DFT (PBEsol) run on HfSnGeSi3N8 in Pm, #6 (remark: doubtful) finished: hole mass (harmonic mean over directions) = 1.353 m_e
DFT (PBEsol) run on HfPtS4 in P2/m, #10, ultrathin sheet, 2 monolayers (remark: doubtful: the cells may differ in a second way, such as a distortion that only some of them made, so their differences needn't come from the stated change) finished: hole mass (harmonic mean over directions) = 0.599 m_e
DFT (LDA) run on W3S4Se2 in Cm, #8, ultrathin sheet, 1L finished: hole mass (harmonic mean over directions) = 0.456 m_e
PBE+D3(BJ) run on ordered In0.5Ga0.5Se0.5Te0.5 in R3m, #160 finished: hole mass (harmonic mean over directions) = 0.123 m_e
DFT (PBE) run on Sr4Hf2ZrSnO12 in P2/m, #10 (remark: doubtful) finished: hole mass (harmonic mean over directions) = 1.991 m_e
PBE+D3 run on Na7LiSe4 in P-43m finished: hole mass (harmonic mean over directions) = 0.763 m_e
rVV10 run on Ti4PdPt3Sn4 in P-43m, #215 finished: hole mass (harmonic mean over directions) = 0.801 m_e
DFT (PBEsol) run on Ca3AsPO8 in R3m, #160 (remark: doubtful) finished: hole mass (harmonic mean over directions) = 2.304 m_e
DFT (PBE) run on ordered In0.5Al0.5N in P3m1, #156 finished: hole mass (harmonic mean over directions) = 0.386 m_e
DFT (LDA) run on In4AlGa3N8 in Pm finished: hole mass (harmonic mean over directions) = 0.316 m_e, energy of mixing from InGaN2 and InAlN2 in the Pm structure = -3.544 meV/atom
DFT (PBE) run on Sr2HfZrO6 in I4/m (remark: doubtful) finished: hole mass (harmonic mean over directions) = 2.599 m_e
DFT (r2SCAN) run on ordered Sn0.375Si0.625 in P-43m, #215 finished: hole mass (harmonic mean over directions) = 0.160 m_e, shear modulus (Hill average) = 46.67 GPa, Young's modulus (Hill average) = 114.6 GPa, highest zone-centre vibration of the computed cell = 427.5 cm⁻¹, energy of mixing from Si and Sn in the Fd-3m structure = 145.9 meV/atom
DFT (LDA) run on SbAsI6 in R3, #146 finished: hole mass (harmonic mean over directions) = 0.855 m_e, shear modulus (Hill average) = 8.90 GPa, Young's modulus (Hill average) = 22.38 GPa, highest zone-centre vibration of the computed cell = 188.0 cm⁻¹, Poisson's ratio (Hill average) = 0.258
DFT (r2SCAN) run on ordered In0.4Ga0.4Al0.2As in Cm, #8 finished: hole mass (harmonic mean over directions) = 0.124 m_e
DFT (PBEsol) run on YNbO4 in P2/c finished: hole mass (harmonic mean over directions) = 1.701 m_e, shear modulus (Hill average) = 69.88 GPa, Young's modulus (Hill average) = 183.1 GPa, Poisson's ratio (Hill average) = 0.310, longitudinal speed of sound in a polycrystal = 6.698 km/s
DFT (PBEsol) run on AlGa2F9 in P-3m1 (remark: doubtful) finished: hole mass (harmonic mean over directions) = 2.365 m_e